First-principles data

[hybrid DFT (HSE06)] tetragonal Ba-Ir-Ga compound BaIrGa [P4/nmm]: calculated monolayer energy gap = 0.43 eV
[r2SCAN+rVV10] monoclinic aluminum telluride (Al2Te5) [C2/m]: calculated monolayer energy gap = 1.58 eV, calculated smallest direct gap of the isolated layer = 1.74 eV, calculated monolayer band gap with spin-orbit coupling = 1.49 eV
[r2SCAN+rVV10] monoclinic ZnHCl [P21/c]: calculated monolayer energy gap = 4.55 eV, calculated smallest direct gap of the isolated layer = 4.71 eV
[r2SCAN+rVV10] trigonal magnesium tin bromide (Mg2SnBr6) [P-31m]: calculated monolayer energy gap = 3.41 eV, calculated smallest direct gap of the isolated layer = 3.48 eV, calculated monolayer band gap with spin-orbit coupling = 3.35 eV
[hybrid DFT (HSE06)] monoclinic tin selenide (SnSe5) [C2/m]: calculated monolayer energy gap = 1.23 eV
[hybrid DFT (HSE06)] trigonal Na2Pd(OH)6 [P-3]: calculated monolayer energy gap = 4.51 eV
[hybrid DFT (HSE06)] monoclinic AuAsTe2 [P2]: calculated monolayer energy gap = 1.48 eV
[hybrid DFT (HSE06)] monoclinic gallium zirconium fluoride (Ga2ZrF6) [C2/m]: calculated monolayer energy gap = 5.13 eV